DFT results

Task: estimate the PBEsol result for the barium copper oxide BaCu2O2 (I41/amd, no. 141).
Answer: G_VRH 21.89 GPa, VRH Young's modulus 59.98 GPa, C11 106.3 GPa, C12 39.13 GPa, C13 68.13 GPa and C33 167.9 GPa

Task: estimate the PET-OMAD-S (machine-learned potential) result for Hf4GaC2Se (P-6m2, no. 187).
Answer: G_VRH 101.1 GPa, VRH Young's modulus 246.1 GPa, C11 271.8 GPa, C12 78.58 GPa, C13 89.03 GPa and C33 251.2 GPa

Q: What does MACE-MPA-0 (machine-learned potential) give for Ni2In (Fd-3m)?
A: The G_VRH is 37.59 GPa, the VRH Young's modulus is 102.0 GPa, the C11 is 158.4 GPa, the C12 is 99.03 GPa, the C44 is 44.00 GPa and the Poisson's ratio (Voigt–Reuss–Hill average) is 0.357.

Q: What does PET-OMat-S (machine-learned potential) give for the tantalum molybdenum vanadium carbide TaMo4VC3 (P3m1, no. 156)?
A: The G_VRH is 123.6 GPa, the VRH Young's modulus is 317.1 GPa, the C11 is 444.8 GPa, the C12 is 127.2 GPa, the C13 is 157.8 GPa and the C33 is 414.5 GPa.

Task: estimate the PET-OMat-S (machine-learned potential) result for LiMgHgSb (F-43m).
Answer: G_VRH 15.25 GPa, VRH Young's modulus 40.83 GPa, C11 77.90 GPa, C12 24.40 GPa, C44 10.27 GPa and Poisson's ratio (Voigt–Reuss–Hill average) 0.339

Task: estimate the PBEsol result for Na2CdZnP2 (P-6m2).
Answer: G_VRH 23.46 GPa, VRH Young's modulus 58.78 GPa, C11 129.1 GPa, C12 59.98 GPa and C13 14.46 GPa

Task: estimate the PET-OMAD-S (machine-learned potential) result for the barium strontium tungsten oxide BaSrW2O8 (I-4, no. 82).
Answer: G_VRH 27.08 GPa, VRH Young's modulus 71.25 GPa, ω_max(Γ) of the simulation cell 910.4 cm⁻¹, formation energy referenced to the I41/a phases of BaWO4 and SrWO4 8.919 meV/atom, Poisson's ratio (Voigt–Reuss–Hill average) 0.316 and polycrystalline longitudinal elastic wave velocity vl 3.952 km/s

Task: estimate the GFN1-xTB (tight binding) result for Al2PAs (R-3m, no. 166).
Answer: G_VRH 22.97 GPa, VRH Young's modulus 60.23 GPa, C11 78.54 GPa, C12 32.95 GPa, C13 33.30 GPa and C33 135.7 GPa

Q: What does PET-MAD-S 1.6 (machine-learned potential) give for In2GaAl2N5 (I-4m2)?
A: The G_VRH is 88.99 GPa, the VRH Young's modulus is 228.1 GPa, the C11 is 323.9 GPa, the C12 is 56.15 GPa, the C13 is 140.7 GPa and the C33 is 241.7 GPa.

Q: What does SevenNet-0 (machine-learned potential) give for MoHfFeAl intermetallic (P4mm, no. 99)?
A: The G_VRH is 47.37 GPa, the VRH Young's modulus is 129.0 GPa, the C11 is 212.0 GPa, the C12 is 131.3 GPa, the C13 is 136.1 GPa and the C33 is 175.2 GPa.

Q: What does SevenNet-0 (machine-learned potential) give for La2Pt2Mg intermetallic (Immm, no. 71) (remark: doubtful: it relaxed to a cell whose proportions differ from the given one's by over 8%)?
A: The G_VRH is 14.45 GPa, the VRH Young's modulus is 40.95 GPa, the Poisson's ratio (Voigt–Reuss–Hill average) is 0.417, the polycrystalline longitudinal elastic wave velocity vl is 3.293 km/s, the shear sound speed (polycrystalline) is 1.241 km/s and the elastic Debye temperature θD is 144.3 K.

Task: estimate the PET-MAD-S 1.6 (machine-learned potential) result for Pb4C3Ge (I-42m, no. 121).
Answer: G_VRH 36.27 GPa, VRH Young's modulus 92.51 GPa, C11 102.2 GPa, C12 51.49 GPa, C13 52.79 GPa and C33 99.43 GPa

Task: estimate the PET-OMat-S (machine-learned potential) result for Ca6Te2S3Se (C2, no. 5).
Answer: G_VRH 30.67 GPa, VRH Young's modulus 75.47 GPa, Poisson's ratio (Voigt–Reuss–Hill average) 0.230, polycrystalline longitudinal elastic wave velocity vl 5.044 km/s, shear sound speed (polycrystalline) 2.986 km/s and elastic Debye temperature θD 328.3 K

Q: What does PBEsol give for In7P4As2Sb (R3m, no. 160)?
A: The G_VRH is 26.92 GPa, the VRH Young's modulus is 70.00 GPa, the C11 is 99.24 GPa, the C12 is 41.38 GPa, the C13 is 34.00 GPa and the C33 is 108.7 GPa.

Q: What does SevenNet-0 (machine-learned potential) give for Ba2MgSe2I2 (I4/mmm, no. 139)?
A: The G_VRH is 10.53 GPa, the VRH Young's modulus is 28.09 GPa, the C11 is 49.18 GPa, the C12 is 23.69 GPa, the C13 is 16.95 GPa and the C33 is 42.33 GPa.

Q: What does MACE-MPA-0 (machine-learned potential) give for the magnesium cadmium mercury oxide MgCd2Hg2O5 (P1, no. 1)?
A: The G_VRH is 18.84 GPa, the VRH Young's modulus is 52.91 GPa, the ω_max(Γ) of the simulation cell is 474.2 cm⁻¹, the Poisson's ratio (Voigt–Reuss–Hill average) is 0.405, the polycrystalline longitudinal elastic wave velocity vl is 3.998 km/s and the shear sound speed (polycrystalline) is 1.600 km/s.

Q: What does BEEF-vdW give for the lead cadmium tin selenide PbCdSn2Se4 (P2/m, no. 10)?
A: The G_VRH is 22.36 GPa, the VRH Young's modulus is 57.79 GPa, the Poisson's ratio (Voigt–Reuss–Hill average) is 0.292, the polycrystalline longitudinal elastic wave velocity vl is 3.446 km/s, the shear sound speed (polycrystalline) is 1.868 km/s and the elastic Debye temperature θD is 203.7 K.

Q: What does MACE-MPA-0 (machine-learned potential) give for CoAl2 intermetallic (Fm-3m, no. 225)?
A: The G_VRH is 45.80 GPa, the VRH Young's modulus is 120.5 GPa, the C11 is 167.8 GPa, the C12 is 79.91 GPa, the C44 is 47.09 GPa and the Poisson's ratio (Voigt–Reuss–Hill average) is 0.316.

Q: What does SevenNet-l3i5 (machine-learned potential) give for SrCu2Zn intermetallic (R-3m, no. 166)?
A: The G_VRH is 18.49 GPa, the VRH Young's modulus is 48.77 GPa, the C11 is 107.8 GPa, the C12 is 53.62 GPa, the C13 is 17.37 GPa and the C33 is 53.33 GPa.

Q: What does PET-OMat-S (machine-learned potential) give for CaCuGaAl2 intermetallic (I4mm, no. 107)?
A: The G_VRH is 40.10 GPa, the VRH Young's modulus is 100.7 GPa, the C11 is 103.1 GPa, the C12 is 42.00 GPa, the C13 is 52.57 GPa and the C33 is 120.5 GPa.

Task: estimate the MACE-MPA-0 (machine-learned potential) result for Sr4BaO5 (I4/mmm).
Answer: G_VRH 49.68 GPa, VRH Young's modulus 123.3 GPa, C11 145.2 GPa, C12 48.40 GPa, C13 44.18 GPa and C33 150.0 GPa

Q: What does PBEsol give for CaZrO3 (R-3)?
A: The G_VRH is 60.45 GPa, the VRH Young's modulus is 157.9 GPa, the C11 is 261.4 GPa, the C12 is 131.2 GPa and the C13 is 77.83 GPa.
Experimentally, CaZrO3 (Pnma) has a Young's modulus of 180 GPa (ceramic).

Q: What does LDA give for the cadmium mercury zinc selenide CdHg2Zn2Se5 (I-4m2, no. 119)?
A: The G_VRH is 19.75 GPa, the VRH Young's modulus is 53.56 GPa, the C11 is 93.04 GPa, the C12 is 37.13 GPa, the C13 is 54.37 GPa and the C33 is 79.52 GPa.

Task: estimate the PET-OMAD-S (machine-learned potential) result for Sn2GeSi5 (Cmm2, no. 35).
Answer: G_VRH 33.93 GPa, VRH Young's modulus 87.46 GPa, Poisson's ratio (Voigt–Reuss–Hill average) 0.289, empirically predicted hardness HV 5.123 GPa, polycrystalline longitudinal elastic wave velocity vl 5.362 km/s and shear sound speed (polycrystalline) 2.922 km/s

Q: What does PBEsol give for Na2Al2S3Se (C2, no. 5)?
A: The G_VRH is 11.15 GPa, the VRH Young's modulus is 30.17 GPa, the Poisson's ratio (Voigt–Reuss–Hill average) is 0.353, the polycrystalline longitudinal elastic wave velocity vl is 4.450 km/s and the shear sound speed (polycrystalline) is 2.123 km/s.

Task: estimate the MACE-MPA-0+D3(BJ) (machine-learned potential) result for Sr2In2Si2PN5 (P1, no. 1).
Answer: G_VRH 36.93 GPa, VRH Young's modulus 97.35 GPa, Poisson's ratio (Voigt–Reuss–Hill average) 0.318, polycrystalline longitudinal elastic wave velocity vl 5.301 km/s, shear sound speed (polycrystalline) 2.739 km/s and elastic Debye temperature θD 363.9 K

Q: What does MACE-MPA-0 (machine-learned potential) give for the niobium gold carbide Nb2AuC (R-3m, no. 166)?
A: The G_VRH is 56.62 GPa, the VRH Young's modulus is 148.9 GPa, the C11 is 221.7 GPa, the C12 is 87.64 GPa, the C13 is 96.28 GPa and the C33 is 205.3 GPa.

Task: estimate the PET-OMAD-S (machine-learned potential) result for MgLuScIn intermetallic (F-43m, no. 216).
Answer: G_VRH 22.37 GPa, VRH Young's modulus 59.46 GPa, C11 63.91 GPa, C12 55.17 GPa, C44 55.36 GPa and Poisson's ratio (Voigt–Reuss–Hill average) 0.329

Task: estimate the MACE-MPA-0 (machine-learned potential) result for the sodium cadmium gallium oxide NaCd2GaO4 (I-42m, no. 121).
Answer: G_VRH 24.02 GPa, VRH Young's modulus 65.31 GPa, C11 118.1 GPa, C12 65.22 GPa, C13 72.09 GPa and C33 74.30 GPa

Q: What does LDA give for Ge4SeTe3 (Cmmm)?
A: The G_VRH is 48.35 GPa, the VRH Young's modulus is 114.5 GPa, the Poisson's ratio (Voigt–Reuss–Hill average) is 0.184, the polycrystalline longitudinal elastic wave velocity vl is 4.408 km/s, the shear sound speed (polycrystalline) is 2.744 km/s and the elastic Debye temperature θD is 310.8 K.

Q: What does PET-OMat-S+D3(BJ) (machine-learned potential) give for the silver cadmium oxide Ag2CdO4 (I41/a, no. 88)?
A: The G_VRH is 42.29 GPa, the VRH Young's modulus is 112.7 GPa, the C11 is 171.4 GPa, the C12 is 74.05 GPa, the C13 is 80.03 GPa and the C33 is 199.6 GPa.

Task: estimate the PBEsol result for Ag2CdSnSTe3 (Cm, no. 8).
Answer: G_VRH 13.87 GPa, VRH Young's modulus 37.86 GPa, Poisson's ratio (Voigt–Reuss–Hill average) 0.365, polycrystalline longitudinal elastic wave velocity vl 3.322 km/s, shear sound speed (polycrystalline) 1.531 km/s and elastic Debye temperature θD 164.9 K